Task: estimate the r²SCAN+rVV10 result for isolated V atom on free-standing monolayer 1H-MoS₂ containing a tilt grain boundary of misorientation angle 21.8° made of 5- and 7-membered rings with Mo-Mo homoelemental bonds (where the atom settles on the sheet) (remark: this method missed its lab check).
Answer: distance from the sheet's mid-plane 1.54 Å

Q: What does harmonic transition-state theory on optB88-vdW//rev-vdW-DF2 give for the surface reaction Ir(CH₂CHCH₂)(CH₂CHCH)_ads → Ir(CH₂CHCH₂)_ads + CH₂CHCH_ads at the Al/Ir-terminated (110) surface of IrAl (remark: the same calculation in rev-vdW-DF2 missed its lab check on barriers)?
A: The log10 of the forward rate constant in s⁻¹ (200 °C) is 1.5, the log10 of the forward rate constant in s⁻¹ (300 °C) is 3.7, the log10 of the forward rate constant in s⁻¹ (400 °C) is 5.2 and the log10 of the backward rate constant in s⁻¹ (300 °C, per site at unit coverages) is 10.0.

Q: What does B2GP-PLYP-D3(BJ)//ωB97X-D3(BJ) give for the gas-phase dissociative electron attachment e⁻ + Hf(OEt)3 → Hf(OEt)2 + OEt⁻ (remark: not checked against measurements)?
A: The thermochemical threshold energy at 0 K is 3.29 eV.

Task: estimate the r²SCAN result for an O atom (bonded to 2 In, 1 Ga and 1 Zn; 3.13 Å from the defect) at an O vacancy holding one H (charge +1; as H on metal; the missing O was bonded to 2 In and 1 Zn; nearest metals In at 2.0 Å, In at 2.2 Å, Zn at 2.6 Å, Ga at 3.4 Å and Ga at 3.6 Å) in amorphous InGaZnO4 (remark: such values missed their lab check; a learned potential made the glass; includes a lasting rearrangement of the glass; the sign means little, as η is near 1).
Answer: quadrupole coupling C_Q of ¹⁷O 3.15 MHz and field-gradient asymmetry η 0.91

Q: What does ωB97M-V//PBE0-D3(BJ) give for the gas-phase reaction SnCl2 + NH3 → SnCl(NH2) + HCl (remark: not checked against measurements)?
A: The reaction enthalpy at 298 K is 77.9 kJ/mol, the Gibbs energy of reaction at 298 K and 1 bar is 78 kJ/mol, the Gibbs energy of reaction at 500 K and 1 bar is 78 kJ/mol and the Gibbs energy of reaction at 700 K and 1 bar is 76 kJ/mol.

Q: What does HSE give for interstitial Li in CuAu-ordered GaAlAs2 [P-4m2] (an ordered alloy, with the pure elements as reservoirs) (remark: a lower state may be missing; not checked against measurements)?
A: The formation energy with Fermi level in mid gap is -0.40 eV, the most stable charge with Fermi level in mid gap is 1 e and the formation energy with Fermi level at valence band top (charge +1) is -1.32 eV.

Task: estimate the r²SCAN result for a Ga atom (neighbours O at 1.83, 1.84, 1.84 and 1.90 Å; nearest metal Zn at 3.00 Å; 4.76 Å from the defect) at an O vacancy (charge +1; the missing O was bonded to 2 Ga and 1 Zn; nearest metals Ga at 1.8 Å, Zn at 2.4 Å, Ga at 3.0 Å, Ga at 3.1 Å and Ga at 3.2 Å) in amorphous oxide of Ga and Zn in the atomic ratio 2:1 (remark: not checked against measurements; a learned potential made the glass; this method's Ga and In couplings were 30 to 70% too small in two measured radicals; the isotropic part lacks core polarization; this form is never the stable one in HSE06).
Answer: isotropic ⁶⁹Ga hyperfine coupling 73.8 MHz, principal ⁶⁹Ga hyperfine value (smallest in size) 70.8 MHz, principal ⁶⁹Ga hyperfine value (middle in size) 71.2 MHz and principal ⁶⁹Ga hyperfine value (largest in size) 79.3 MHz

Q: What does r²SCAN with semicore states give for a Ga atom (bonded to 4 O at 1.82 to 1.88 Å) in a-In–Ga–Zn–O with cation ratio In:Ga:Zn = 1:3:2 (defect-free, melt-quenched sample 3) (remark: such values missed their lab check; a learned potential made the glass)?
A: The quadrupole coupling C_Q of ⁷¹Ga is 25.4 MHz.

Task: estimate the r²SCAN+rVV10 on r²SCAN geometries result for an extra Ir atom in amorphous fluorosilicate glass (SiOF) with 7% F (charge state q = -1, electron chemical potential at midgap, average over the cells' most stable sites) (remark: not checked against measurements; the glass is a bond-switching model).
Answer: solution energy (against bulk Ir) 6.25 eV and solution energy (against a free Ir atom) -1.32 eV

Task: estimate the RPBE result for Cu-site S at the symmetric tilt grain boundary with (112) boundary plane and [11̄0] tilt axis in θ-CuAl₂ (Γ = 1/0.83 atoms/nm²) (remark: not checked against measurements; the fracture surfaces are metastable).
Answer: Rice-Wang change in the work of separation per solute atom (negative if embrittling) (solute at its most stable site on either fracture surface) -2.46 eV

Q: What does HSE give for a regular O atom near the interface of amorphous HfO2 on amorphous InGaZnO4 (0.8 Å into the amorphous HfO2 from interface 1, total charge +1, reaction: O-H → H on another O, sought towards the channel's middle) (remark: one path at one site in one model; may include a change elsewhere in the stack; the products have a lower arrangement; not checked against measurements)?
A: The reverse barrier is 0.62 eV and the reaction energy (final less initial state) is -0.37 eV.

Q: What does ωB97M-V//PBE0-D3(BJ) give for the gas-phase reaction Sr(MeCp)2 → Sr(MeCp) + MeCp (remark: not checked against measurements)?
A: The bond dissociation enthalpy at 298 K is 367.5 kJ/mol, the Gibbs energy of reaction at 298 K and 1 bar is 311 kJ/mol, the Gibbs energy of reaction at 500 K and 1 bar is 271 kJ/mol and the Gibbs energy of reaction at 700 K and 1 bar is 230 kJ/mol.

Task: estimate the scalar-relativistic PBE0 result for an isolated pair of neutral Ru and La atoms (lowest electronic state found, spin-unrestricted) (remark: unlike r2SCAN's).
Answer: net number of unpaired spins (0.7 Å apart) 3

Q: What does r²SCAN + T-matrix and Boltzmann transport give for a H-on-As substitution (H_As) in AlAs (charge state 0, optimized geometry with off-center H, similar to an interstitial-vacancy complex) (remark: this method missed its lab check)?
A: The lattice thermal conductivity at 300 K (1e17 defects/cm³) is 99.9 W/(m K), the lattice thermal conductivity at 300 K (1e18 defects/cm³) is 94.8 W/(m K), the lattice thermal conductivity at 300 K (1e19 defects/cm³) is 67.6 W/(m K), the lattice thermal conductivity at 300 K (1e20 defects/cm³) is 27.3 W/(m K) and the lattice thermal conductivity at 300 K (1e21 defects/cm³) is 9.03 W/(m K).

Task: estimate the HSE result for an N dangling bond (backed by two Si) with S in place of the N near the interface of Si4O5N2 on Si(001) (3.7 Å into the amorphous Si4O5N2 from interface 2) (remark: one site in one model).
Answer: net spin moment (charge state 0) 0.00 μB, length of the S atom's shortest bond, to Si (charge state 0) 2.1 Å and intrinsic atomic orbital (IAO) charge of the S atom (charge state 0) -0.43 e

Q: What does transition-state theory on HSE06-D3(BJ)//r²SCAN+rVV10 give for H2 adsorbed on O-Ru(PhEt)(Et-chd·H)* on a-Al₂O₃ (7.2 OH per nm²), formed by reaction of Ru(PhEt)(Et-chd) with O-H* (surface cell area 1.11 nm²) (remark: not checked against measurements; one patch of a glass that a learned potential made; the slab has a lower form)?
A: The Arrhenius activation energy of molecular desorption (250 °C) is 0.04 eV, the log10 of the rate constant of molecular desorption in s⁻¹ (150 °C) is 12.3, the log10 of the rate constant of molecular desorption in s⁻¹ (250 °C) is 12.4, the log10 of the rate constant of molecular desorption in s⁻¹ (350 °C) is 12.5 and the log10 of the rate constant of molecular desorption in s⁻¹ (450 °C) is 12.5.

Task: estimate the detailed balance with unit sticking on RPBE//rev-vdW-DF2 result for cyclo[C(CH3)(SiH3)CHCHCHCH] adsorbed on Sc/Si-terminated ScSi(010) (axes c < a < b) (remark: the same calculation in rev-vdW-DF2 missed its lab check on binding energies; the program warned about an electronic state).
Answer: log10 of the desorption rate constant in s⁻¹ (200 °C) 10.4, log10 of the desorption rate constant in s⁻¹ (300 °C) 11.8 and log10 of the desorption rate constant in s⁻¹ (400 °C) 12.8

Q: What does ωB97M-V/C-PCM//B3LYP-D4 give for GeH(GeH₃)₂-H oxidation at the Ge-H bond (Ge cluster model, oxidant: ClO⁻, solvent: water) (concerted oxidation with 3 additional explicit waters, etchant concentration 1 mol L⁻¹) (remark: this method missed its lab check; the change with temperature is unreliable; B3LYP-D4 and ωB97M-V disagree, so the saddle may be misplaced; ωB97M-V's barriers for Ge and SiGe are far above those from measured etch rates)?
A: The log10 of the Eyring rate per bond in s⁻¹ (80 °C, 1 mol/L of etchant) is -8.9.

Q: What does GGA-PBEsol give for antipolar orthorhombic (Pbca) HfO2 with Al on 12.5% of the cation sites and Ta on 12.5% of the cation sites (stress-free, one quasi-random Hf24Al4Ta4O64 cell) (remark: not checked against measurements)?
A: The shortest edge of the pseudocubic cell is 4.929 Å, the middle edge of the pseudocubic cell is 5.002 Å and the longest edge of the pseudocubic cell is 5.160 Å.

Q: What does GGA-PBEsol give for the Ruddlesden-Popper phase Sr₄Ti₃O₁₀ ((001) film at -0.5% biaxial strain, space group Cmce, the ideal Ruddlesden-Popper cell's axes a ≤ b) (remark: the same calculation in r2SCAN+rVV10 missed its lab check; r2SCAN+rVV10 missed a lab check of how strain shifts anatase's soft mode)?
A: The soft-mode frequency along a is 66 cm-1, the soft-mode frequency along b is 66 cm-1, the soft-mode frequency along c is 178 cm-1, the soft-mode share of the ionic permittivity along a is 0.29, the soft-mode share of the ionic permittivity along b is 0.29 and the soft-mode share of the ionic permittivity along c is 0.32.

Task: estimate the r²SCAN+rVV10//rev-vdW-DF2 result for SiClOC(CH₃)(CHC(CH₃)(O)) adsorbed on Ni/Si-terminated NiSi(111) (remark: the same calculation in rev-vdW-DF2 missed its lab check).
Answer: formation energy (against CH4(g), H2O(g), SiH4(g), HCl(g) and H2(g)) 2.00 eV

Task: estimate the r²SCAN+rVV10 result for the band of the symmetric C-H stretch of CH3 bonded to N (3 modes per cell) at the reacting site before the step O-H* + O-Hf(NEtMe)3* → (O)2Hf(NEtMe)2* + HNEtMe (earlier: Hf(NEtMe)4 binds at O-H and loses NEtMe as HNEtMe) on amorphous SiO₂ with a surface OH density of 4.1 nm⁻² (1.5 nm² surface cell) (remark: not checked against measurements; one small patch, and a learned potential made the glass).
Answer: infrared intensity (per cell, field normal to the surface) 73 km/mol

Q: What does RPBE//r²SCAN+rVV10 give for the reaction BH2* → BH* + H* (decomposition of an adsorbed fragment; the group's H moves to a surface Si atom that is three or more bonds from its site, and its B atom bonds to a surface Si atom that is two bonds from its site) at the two atoms of one dimer (Si-BH2 and Si-H) on otherwise bare Si₀.₅Ge₀.₅(001)-2×1 surface, biaxially strained by −2.0% to match the in-plane lattice of Si (2.36 nm² supercell) (remark: not checked against measurements; a state with two lone dangling bonds may have a lower, spin-polarized form; one random arrangement of the alloy; the surface rearranged as it relaxed)?
A: The reaction energy is 0.02 eV.

Q: What does LAK on r²SCAN geometries give for a Ga atom (neighbours O at 1.81, 1.84 and 1.86 Å; nearest metal Zn at 2.86 Å; 3.67 Å from the defect) with the most spin in its sphere at an O vacancy holding one H (charge 0; as H on metal; the missing O was bonded to 1 In and 3 Zn; nearest metals Zn at 1.9 Å, Zn at 2.2 Å, In at 2.2 Å, Zn at 2.4 Å and Zn at 3.2 Å) in a-In–Ga–Zn–O with cation ratio In:Ga:Zn = 2:1:3 (remark: a learned potential made the glass; it may ionize in a larger cell; this form is never the stable one in HSE06)?
A: The net s spin on the atom (in its PAW sphere) is 0.084 electrons, the net p spin on the atom (in its PAW sphere) is 0.093 electrons and the net d spin on the atom (in its PAW sphere) is 0.015 electrons.